With LDA, we obtain for tetragonal GaAlP2 (P-4m2, no. 115) (fixed GaAlAs2 cell) a static dielectric constant κ of 12.9.
With SCAN, we obtain for a two-dimensional crystal of Mo2S3Se (remark: doubtful) an EA of 4.50 eV.